Computed values

Formula & Space group & Functional & Electronic permittivity by r2SCAN & measured \\
\hline
Ba2AgP & R-3m & r2SCAN & 9.08 & - \\
monoclinic GeLu7Nb7O32W & No. 3 & r2SCAN & 5.01 & - \\
monoclinic Cl2HfSe4W & No. 5 & r2SCAN & 7.31 & - \\
rhombohedral B2O9W2 & No. 167 & r2SCAN & 4.66 & - \\
monoclinic Be3Cd8O11 & No. 9 & r2SCAN & 4.83 & - \\
trigonal CaMg2Se3 & No. 164 & r2SCAN & 5.59 & - \\
RbIrSe2 & R-3m & r2SCAN & 8.96 & - \\
orthorhombic LiNb5O10Sr2 & No. 36 & r2SCAN & 7.91 & - \\
rhombohedral ordered In1.5Al0.5S3 & No. 146 & r2SCAN & 7.60 & - \\
ZrPtSn & F-43m & r2SCAN & 15.49 & - \\
monoclinic SSiTe & No. 14 & r2SCAN & 6.08 & - \\
tetragonal CuRbS2Zn & No. 119 & r2SCAN & 5.03 & - \\
tetragonal BeGa2Se4 & No. 82 & r2SCAN & 6.74 & - \\
tetragonal InLaLi2Se4 & No. 121 & r2SCAN & 6.78 & - \\
Li2MgBr4 & Fmmm & r2SCAN & 3.25 & - \\
tetragonal N3OReTaZn & No. 115 & r2SCAN & 9.91 & - \\
monoclinic BaBiKO6W & No. 11 & r2SCAN & 4.72 & - \\
SrSeO4 & P21/c & r2SCAN & 2.85 & - \\
orthorhombic K2PdTe2 & No. 71 & r2SCAN & 7.03 & - \\
Al2Si2O7 & Pnma & r2SCAN & 2.27 & - \\
monoclinic Ge6SbSc2Te12Y & No. 12 & r2SCAN & 17.36 & - \\
monoclinic AsHfMnO8 & No. 11 & r2SCAN & 3.26 & - \\
monoclinic O5V2 & No. 12 & r2SCAN & 5.18 & O5V2 (Pmmn): electronic permittivity = 4 \\
tetragonal Al4CaO12Sr6Te & No. 123 & r2SCAN & 3.91 & - \\
tetragonal As2O5 & No. 92 & r2SCAN & 3.37 & - \\
trigonal HfN2Zn & No. 156 & r2SCAN & 7.47 & - \\
tetragonal Hg3S2Se4Zn3 & No. 115 & r2SCAN & 9.87 & - \\
hexagonal BeN2W & No. 186 & r2SCAN & 10.28 & - \\
cubic BiKTe2 & No. 227 & r2SCAN & 10.45 & - \\
tetragonal BaCaCs4H8 & No. 129 & r2SCAN & 3.16 & - \\
rhombohedral As2Ca3Cd2Se2 & No. 166 & r2SCAN & 7.63 & - \\
tetragonal Be3N10Si5Zn2 & No. 82 & r2SCAN & 4.55 & - \\